Simulation summary

Ca3GaN3 in P21/c by r2SCAN => magnetic moment 0.00 μB per atom
Ba7B4S13 in C2/c by r2SCAN => magnetic moment 0.00 μB per atom
Ag2PbSeS2 in Cmc21 by r2SCAN+rVV10 => magnetic moment 0.00 μB per atom
KSnO2 in P-1 by r2SCAN => magnetic moment 0.00 μB per atom
Sr3Cu2In3 in C2/m by r2SCAN => magnetic moment 0.00 μB per atom
cubic K2Sn2O3 by r2SCAN+rVV10 => magnetic moment 0.00 μB per atom
Nb2Co12P7 in P-6 by r2SCAN => magnetic moment 0.47 μB per atom
MnPd3O6 in Cmmm by r2SCAN+U => magnetic moment 0.00 μB per atom
Ta7Nb8PtC16 in P-1 by r2SCAN => magnetic moment 0.00 μB per atom
Ag2ZnGeSe4 in I-4 by HSE06+D3 => magnetic moment 0.00 μB per atom
ReGe2 in Pnma by r2SCAN => magnetic moment 0.00 μB per atom
LaPt2Zn4 in P42/mnm by r2SCAN => magnetic moment 0.00 μB per atom
Zn2GaPN4 in Pmn21 by r2SCAN => magnetic moment 0.00 μB per atom
Ti4NbO8 in Cm by r2SCAN+U+rVV10 (remark: the magnetic order is undecided) => magnetic moment 0.08 μB per atom
Ti2MnOs in Fm-3m by r2SCAN => magnetic moment 0.17 μB per atom
Ca2CuO3 in Immm by r2SCAN+rVV10 => magnetic moment 0.00 μB per atom